Within r2SCAN meta-GGA, TlZr2 (I4/mcm) is found to have a compression modulus of 104 GPa.

Within PBE0, ThLi2F6 (P321) is found to have a volume per atom of 11.4 Å3/atom.

TaMo (Pm-3m) was studied in r2SCAN meta-GGA, where its heat of formation equals -0.20 eV/atom.

Within r2SCAN+U, rubidium hexafluorocobaltate(III) (Immm) is found to have a first-step weight loss due to F2 release of 4.4 %.

Al2CaSe4 (Fd-3m) was studied in r2SCAN meta-GGA, where its shear modulus μ equals 14 GPa and its Young modulus equals 38 GPa.

Within DFT (PBE), TiLaSbO6 (P312) is found to have a total magnetic moment per atom of 0.00 μB/atom.

Mo3S2Cl6 (P3m1) was studied in DFT (PBEsol), where its volume per atom equals 23.2 Å3/atom.

Within r2SCAN meta-GGA, In3LiAs2Se2 (P-4m2) is found to have a total magnetic moment per atom of 0.00 μB/atom.